formula & space group & system & functional & remark & result \\
\hline
α-Al2O3 & - & Hf_Al–Ga_Al, charge 0, spin 1/2, about C3 symmetry, nucleus: O with 3 Al at 1.85 to 2.00 Å and 1 Ga at 1.87 Å, 1.87 Å from the atom with the most spin, mean of 3 alike & hybrid DFT (HSE06) & this charge is never the stable one & Fermi contact hyperfine coupling a_iso of ¹⁷O -35.0 MHz; ¹⁷O anisotropic hfi parameter (A∥ − a)/2 -4.57 MHz; ¹⁷O CQ 2.63 MHz; η_EFG 0.68; net spin within the atom's Voronoi cell 0.027 electrons; PAW-sphere s spin population of the atom 0.004 electrons \\
zircon-type HfSiO4 & - & Va_O–La_Hf, charge -2, spin 1/2, about Cs symmetry, nucleus: O with 1 Si at 1.70 Å and 2 Hf at 2.09 to 2.28 Å, 2.28 Å from the atom with the most spin & DD-PBE0 on HSE06 geometries & - & Fermi contact hyperfine coupling a_iso of ¹⁷O 14.9 MHz; ¹⁷O anisotropic hfi parameter (A∥ − a)/2 0.81 MHz; ¹⁷O CQ -2.46 MHz; net spin within the atom's Voronoi cell 0.006 electrons \\
ordered Hf0.5Zr0.5O2 & Pc & N_O–Al_Hf, polar orthorhombic phase, Hf and Zr in alternate (001) planes, charge -1, spin 1/2, on the O site with 2 Hf and 1 Zr at a mean 2.11 Å, about C1 symmetry, nucleus: O with 2 Zr at 2.04 to 2.14 Å and 1 Hf at 2.13 Å, 2.89 Å from the atom with the most spin & r²SCAN on HSE06 geometries & this charge is never the stable one; in a test radical the isotropic part was over 25% off the all-electron value & Fermi contact hyperfine coupling a_iso of ¹⁷O -8.66 MHz; ¹⁷O anisotropic hfi parameter (A∥ − a)/2 -3.51 MHz \\
ferroelectric orthorhombic HfO2 & - & Y_Hf–Y_Hf, charge -1, spin 1/2, about C1 symmetry, nucleus: O with 2 Hf at 2.12 to 2.15 Å, 1 O at 2.37 Å and 1 Y at 2.38 Å, with the most spin & DD-PBE0 on HSE06 geometries & this charge is never the stable one; the electron may be partly the host's own & Fermi contact hyperfine coupling a_iso of ¹⁷O -45.2 MHz; ¹⁷O anisotropic hfi parameter (A∥ − a)/2 -101 MHz; ¹⁷O CQ -11.0 MHz; net spin within the atom's Voronoi cell 0.649 electrons \\